DFT results

tetragonal S$_2$Si [I$\bar{4}$2d] was studied in GW (G0W0 from r²SCAN), where its computed band gap equals 4.71 eV.